## pristine Al(111), ordered monolayer of the alcohol C18H38O (R-OH → RO* + ½ H2, R = octadecyl), 3.63 molecules per square nanometre, with 1 in the computational cell
rev-vdW-DF2 results
remark: not checked against measurements; a thicker slab binds a little more weakly
per-molecule reaction energy ΔEr (from the uncoated surface and gaseous reactant, ΔEr < 0 favorable): -2.62 eV
energy change per unit area on reaction of the gas with the uncoated surface (negative if energy is released): -9.5 eV/nm²

## bare wurtzite ZnO(10-10), ordered monolayer of the thiol C11H22S (R-SH → RS* + H*, R = undec-10-enyl, H* on a surface anion), 4.47 molecules per nm², 3 per cell
r²SCAN+rVV10 on rev-vdW-DF2 geometries results
remark: not checked against measurements
per-molecule reaction energy ΔEr (from the uncoated surface and gaseous reactant, ΔEr < 0 favorable): -2.71 eV

## pristine Ir(111), ordered monolayer of the carboxylic acid C7H6O2 (R-COOH → RCOO* + ½ H2, R = phenyl), 4.49 molecules per square nanometre, with 2 in the computational cell
rev-vdW-DF2 results
remark: not checked against measurements; a thicker slab probably binds a little more strongly
per-molecule reaction energy ΔEr (from the uncoated surface and gaseous reactant, ΔEr < 0 favorable): -1.09 eV
energy change per unit area on reaction of the gas with the uncoated surface (negative if energy is released): -4.9 eV/nm²

## bare anatase TiO2(101), ordered monolayer of the thiol C6HF5S (R-SH → RS* + H*, R = pentafluorophenyl, H* on a surface anion), 3.45 molecules per nm², 2 per cell
r²SCAN+rVV10 on rev-vdW-DF2 geometries results
remark: not checked against measurements
per-molecule reaction energy ΔEr (from the uncoated surface and gaseous reactant, ΔEr < 0 favorable): -1.20 eV

## bare Ru(0001), ordered monolayer of the phosphonic acid C6H6F9O3P (R-PO(OH)2 → RPO3H* + ½ H2, R = 1H,1H,2H,2H-perfluorohexyl), 3.17 molecules per nm², 2 per cell
BEEF-vdW on rev-vdW-DF2 geometries results
remark: not checked against measurements
per-molecule reaction energy ΔEr (from the uncoated surface and gaseous reactant, ΔEr < 0 favorable): -1.91 eV
Φ_bare: 5.23 eV

## bare tetragonal SrTiO3(001), SrO-ended, ordered monolayer of the amine C10H6F17N (R-NH2 → RNH2*, R = 1H,1H,2H,2H-perfluorodecyl), 1.65 molecules per nm², 1 per cell
rev-vdW-DF2 results
remark: not checked against measurements
per-molecule reaction energy ΔEr (from the uncoated surface and gaseous reactant, ΔEr < 0 favorable): -1.44 eV
energy change per unit area on reaction of the gas with the uncoated surface (negative if energy is released): -2.4 eV/nm²

## bare WC(0001), ending in W, ordered monolayer of the amine C8H19N (R-NH2 → RNH2*, R = octyl), 5.47 molecules per nm², 2 per cell
r²SCAN+rVV10 on rev-vdW-DF2 geometries results
remark: not checked against measurements
per-molecule reaction energy ΔEr (from the uncoated surface and gaseous reactant, ΔEr < 0 favorable): -1.64 eV
Φ_bare: 5.15 eV

## clean (001) surface of monoclinic ZrO2, ordered monolayer of the phosphonic acid C6H7O3P (R-PO(OH)2 → RPO3H* + H*, R = phenyl, H* on a surface anion), 2.48 molecules per square nanometre, with 2 in the computational cell
r²SCAN+rVV10 on rev-vdW-DF2 geometries results
remark: not checked against measurements; the surface may rebuild to a lower form; protons moved, so the layer isn't quite the equation's product; includes a rearrangement of the surface
per-molecule reaction energy ΔEr (from the uncoated surface and gaseous reactant, ΔEr < 0 favorable): -4.32 eV

## pristine Rh(111), ordered monolayer of the thiol C2H6S (R-SH → RS* + ½ H2, R = ethyl), 5.36 molecules per square nanometre, with 1 in the computational cell
optB88-vdW on rev-vdW-DF2 geometries results
remark: not checked against measurements
per-molecule reaction energy ΔEr (from the uncoated surface and gaseous reactant, ΔEr < 0 favorable): -1.94 eV

## hydroxylated (1-102) surface of α-Al2O3, with 4.1 terminal and 4.1 bridging OH per square nanometre, ordered monolayer of the silanetriol C10H7F17O3Si (O-H* + R-Si(OH)3 → O-Si(OH)2R* + H2O, R = 1H,1H,2H,2H-perfluorodecyl), 2.74 molecules per square nanometre, with 2 in the computational cell
rev-vdW-DF2 results
remark: not checked against measurements; the silanes aren't cross-linked
per-molecule reaction energy ΔEr (from the uncoated surface and gaseous reactant, ΔEr < 0 favorable): -2.49 eV
energy change per unit area on reaction of the gas with the uncoated surface (negative if energy is released): -6.8 eV/nm²

## bare Pd(111), ordered monolayer of the amine C10H6F17N (R-NH2 → RNH2*, R = 1H,1H,2H,2H-perfluorodecyl), 3.81 molecules per nm², 1 per cell
BEEF-vdW on rev-vdW-DF2 geometries results
remark: not checked against measurements; r2SCAN+rVV10's magnetism here may be an artefact
per-molecule reaction energy ΔEr (from the uncoated surface and gaseous reactant, ΔEr < 0 favorable): -1.34 eV
Φ_bare: 5.48 eV

## clean RuO2(110), ordered monolayer of the alcohol C8H18O (R-OH → RO* + H*, R = octyl, H* on a surface anion), 3.4 molecules per square nanometre, with 2 in the computational cell
optB88-vdW on rev-vdW-DF2 geometries results
remark: not checked against measurements; r2SCAN+rVV10's magnetism here may be an artefact; without spin, though the layer may be magnetic
per-molecule reaction energy ΔEr (from the uncoated surface and gaseous reactant, ΔEr < 0 favorable): -2.57 eV

## clean rutile SnO2(110), ordered monolayer of the carboxylic acid C8H8O2 (R-COOH → RCOO* + H*, R = benzyl, H* on a surface anion), 4.66 molecules per square nanometre, with 2 in the computational cell
BEEF-vdW on rev-vdW-DF2 geometries results
remark: not checked against measurements; sensitive to the slab's thickness; not every molecule is bonded to the surface; protons moved, so the layer isn't quite the equation's product
per-molecule reaction energy ΔEr (from the uncoated surface and gaseous reactant, ΔEr < 0 favorable): -1.65 eV

## bare Ta(110), ordered monolayer of the phosphonic acid C12H11O3P (R-PO(OH)2 → RPO3H* + ½ H2, R = biphenyl-4-yl), 3.72 molecules per nm², 2 per cell
BEEF-vdW on rev-vdW-DF2 geometries results
remark: not checked against measurements
per-molecule reaction energy ΔEr (from the uncoated surface and gaseous reactant, ΔEr < 0 favorable): -3.12 eV
Φ_bare: 5.01 eV

## pristine Re(0001), ordered monolayer of the amine C6H7N (R-NH2 → RNH2*, R = phenyl), 5.08 molecules per square nanometre, with 2 in the computational cell
BEEF-vdW on rev-vdW-DF2 geometries results
remark: not checked against measurements; not every molecule is bonded to the surface
per-molecule reaction energy ΔEr (from the uncoated surface and gaseous reactant, ΔEr < 0 favorable): -0.47 eV

## pristine Co(0001), ordered monolayer of the thiol C11H22S (R-SH → RS* + ½ H2, R = undec-10-enyl), 3.81 molecules per square nanometre, with 1 in the computational cell
optB88-vdW on rev-vdW-DF2 geometries results
remark: not checked against measurements
per-molecule reaction energy ΔEr (from the uncoated surface and gaseous reactant, ΔEr < 0 favorable): -2.81 eV

## Si(110), with one H on each top Si atom, ordered monolayer of the alkyne C14H26 (Si-H* + R-C≡CH → Si-CH=CHR*, R = dodecyl), 4.79 molecules per nm², 2 per cell
rev-vdW-DF2 results
remark: not checked against measurements
per-molecule reaction energy ΔEr (from the uncoated surface and gaseous reactant, ΔEr < 0 favorable): -2.92 eV
energy change per unit area on reaction of the gas with the uncoated surface (negative if energy is released): -14.0 eV/nm²

## clean MgO(100), ordered monolayer of the phosphonic acid C12H27O3P (R-PO(OH)2 → RPO3H* + H*, R = dodecyl, H* on a surface anion), 3.79 molecules per square nanometre, with 1 in the computational cell
optB88-vdW on rev-vdW-DF2 geometries results
remark: not checked against measurements
per-molecule reaction energy ΔEr (from the uncoated surface and gaseous reactant, ΔEr < 0 favorable): -3.69 eV

## clean RuAl(110), ordered monolayer of the carboxylic acid C7HF5O2 (R-COOH → RCOO* + ½ H2, R = pentafluorophenyl), 3.99 molecules per square nanometre, with 2 in the computational cell
BEEF-vdW on rev-vdW-DF2 geometries results
remark: not checked against measurements; r2SCAN+rVV10's magnetism here may be an artefact
per-molecule reaction energy ΔEr (from the uncoated surface and gaseous reactant, ΔEr < 0 favorable): -1.57 eV
Φ_bare: 4.92 eV

## clean GaN(10-10), ordered monolayer of the phosphonic acid C11H25O3P (R-PO(OH)2 → RPO3H* + H*, R = undecyl, H* on a surface anion), 2.43 molecules per square nanometre, with 2 in the computational cell
rev-vdW-DF2 results
remark: not checked against measurements; protons moved, so the layer isn't quite the equation's product
per-molecule reaction energy ΔEr (from the uncoated surface and gaseous reactant, ΔEr < 0 favorable): -5.84 eV
energy change per unit area on reaction of the gas with the uncoated surface (negative if energy is released): -14.2 eV/nm²

## 4H-SiC(0001), with one OH on each top Si atom, ordered monolayer of the aminosilane C10H16F9NSi (O-H* + R-SiMe2(NMe2) → O-SiMe2R* + HNMe2, R = 1H,1H,2H,2H-perfluorohexyl), 2.04 molecules per nm², 1 per cell
rev-vdW-DF2 results
remark: not checked against measurements; on the hexagonally stacked one of this polytype's two terraces
per-molecule reaction energy ΔEr (from the uncoated surface and gaseous reactant, ΔEr < 0 favorable): -0.76 eV
energy change per unit area on reaction of the gas with the uncoated surface (negative if energy is released): -1.5 eV/nm²

## hydroxylated monoclinic HfO2 (-111) carrying terminal OH at 2.3 nm⁻² and bridging OH at 2.3 nm⁻², ordered monolayer of the aminosilane C12H29NSi (O-H* + R-SiMe2(NMe2) → O-SiMe2R* + HNMe2, R = octyl), 2.29 molecules per square nanometre, with 1 in the computational cell
rev-vdW-DF2 results
remark: not checked against measurements
per-molecule reaction energy ΔEr (from the uncoated surface and gaseous reactant, ΔEr < 0 favorable): -1.48 eV
energy change per unit area on reaction of the gas with the uncoated surface (negative if energy is released): -3.4 eV/nm²

## bare Ag(111), ordered monolayer of the phosphonic acid C12H11O3P (R-PO(OH)2 → RPO3H* + ½ H2, R = biphenyl-4-yl), 3.47 molecules per nm², 1 per cell
optB88-vdW on rev-vdW-DF2 geometries results
remark: not checked against measurements
per-molecule reaction energy ΔEr (from the uncoated surface and gaseous reactant, ΔEr < 0 favorable): -1.97 eV

## Ta-terminated (0001) face of θ-TaN, ordered monolayer of the carboxylic acid C11H5F17O2 (R-COOH → RCOO* + ½ H2, R = 1H,1H,2H,2H-perfluorodecyl), 3.36 molecules per square nanometre, with 1 in the computational cell
r²SCAN+rVV10 on rev-vdW-DF2 geometries results
remark: not checked against measurements; the uncoated surface has a lower, rebuilt form; a carboxylate has bent over, and binds through its carbon too
per-molecule reaction energy ΔEr (from the uncoated surface and gaseous reactant, ΔEr < 0 favorable): -4.62 eV